compound  method  remark  0 K dissociation energy [eV]
cleavage of free BCl2(NSi2H6)⁺ into BCl2 and NSi2H6 with the charge remaining on BCl2  ωB97M-V//ωB97X-D3(BJ)  not checked against measurements  3.37
gas-phase dissociation TiCpCl2⁺ → TiCl2 + Cp⁺  ωB97M-V//ωB97X-D3(BJ)  not checked against measurements; unsure, as CCSD(T) disagrees  4.37